Computed values

r2SCAN gives Mg₂SbN (P2/m, monoclinic) a density of 4.35 g/cm³, an energy above competing phases of 56 meV/atom, a cohesive energy of 3.33 eV/atom and a states at Fermi level of 0.13 per eV per atom. r2SCAN predicts that Ba₂ZnGa₇ (P4̄m2, tetragonal) has a density of 6.21 g/cm³, an energy above competing phases of 1 meV/atom, a cohesive energy of 3.03 eV/atom and a states at Fermi level of 0.31 per eV per atom. r²SCAN+rVV10 gives B5C2 (C2) a density of 2.71 g/cm³ and a cohesive energy of 6.77 eV/atom. r2SCAN gives ordered Mg₀.₅Zn₀.₅Ru (I4/mmm, tetragonal) a density of 8.22 g/cm³, an energy above competing phases of 256 meV/atom, a cohesive energy of 3.83 eV/atom and a states at Fermi level of 0.54 per eV per atom. r2SCAN predicts that Pt₅Ga₃ (Cmmm, orthorhombic) has a density of 16.53 g/cm³, an energy above competing phases of 25 meV/atom, a cohesive energy of 5.18 eV/atom and a states at Fermi level of 0.34 per eV per atom. r²SCAN+rVV10 gives ZnIn2Te4 (I-4) a density of 5.72 g/cm³, an energy above competing phases of -17 meV/atom and a cohesive energy of 2.90 eV/atom. As measured, it has a density of 5.83 g/cm³ (defect chalcopyrite). r2SCAN gives KCdAlTe₃ (C2/c, monoclinic) a density of 4.33 g/cm³, an energy above competing phases of 8 meV/atom and a cohesive energy of 2.88 eV/atom. r²SCAN+U gives V2WO8 (P212121) a density of 4.40 g/cm³ and an energy above competing phases of 35 meV/atom.